crystal & symmetry & functional & shear modulus G [GPa] & E [GPa] & lab value \\
\hline
V5Mn4Fe2 & #139 & r²SCAN & 98 & 224 & - \\
Sr4Ca9Cd4O17 & P4/mmm & r²SCAN & 57 & 142 & - \\
Sm2Zr2O5SeS & C2/m & r²SCAN & 53 & 141 & - \\
MnNi & #141 & r²SCAN & 81 & 205 & - \\
Ti3GeO8 & P4122 & r²SCAN & 68 & 184 & - \\
Ti2Cd2O & #164 & r²SCAN & 59 & 151 & - \\
Re5B6 & P63/mmc & r²SCAN & 263 & 635 & - \\
arsenic triselenide & #33 & r²SCAN+D4 & 7 & 18 & As2Se3 (amorphous): shear modulus 7 GPa (solid-like (unrelaxed) modulus of the glass); As2Se3 (amorphous, glass): Young's modulus 18.3 GPa \\